At the DFT (r2SCAN) level, SnO2 (P42/mnm) with Cl on 1.56% of the O sites (8.6×10²⁰ cm⁻³) (periodic array of neutral dopants, at the undoped r2SCAN lattice, site symmetry mm2) (remark: not checked against measurements; another form is close in energy, and other methods may prefer it) shows an average Cl nearest-neighbor distance of 2.381 Å, a shortest Cl nearest-neighbor distance of 2.344 Å, a maximum nearest-neighbor (NN) distance d_max of Cl of 2.400 Å, an off-centre displacement of chlorine of 0.08 Å, a mean undoped-host bond length at the substitution site of 2.064 Å and an average relative lattice constant change expected on relaxing the supercell of 0.549 %.